TaMnO4 in P-1, at 600 K / r2SCAN+U / ω at 50% κph accumulation (100 nm grains) 82 cm-1 / ω at 90% κph accumulation (100 nm grains) 344 cm-1
WZnN2 in P63/mmc, at 600 K / DFT (r2SCAN) / ω at 50% κph accumulation (100 nm grains) 152 cm-1 / ω at 90% κph accumulation (100 nm grains) 246 cm-1
CrInSr3O6 in R-3c, at 600 K / r2SCAN+U / ω at 50% κph accumulation (100 nm grains) 78 cm-1 / ω at 90% κph accumulation (100 nm grains) 210 cm-1
NbBr4 in C2/m, at 300 K / r2SCAN+rVV10 / ω at 50% κph accumulation (100 nm grains) 42 cm-1 / ω at 90% κph accumulation (100 nm grains) 185 cm-1